First-principles data

* adsorbed NH<sub>2</sub> on Ru(0001) bearing 1.3 preadsorbed 1,1,1,5,5,5-hexafluoroacetylacetonate (hfac) groups per nm², 1.59 nm² cell, hfac: hexafluoroacetylacetonate: optB88-vdW//rev-vdW-DF2 (remark: the same calculation in rev-vdW-DF2 missed its lab check on clean surfaces; the clean surface's cell may differ in width) ΔΔE_ads vs. clean surface (positive = weaker binding) -0.07 eV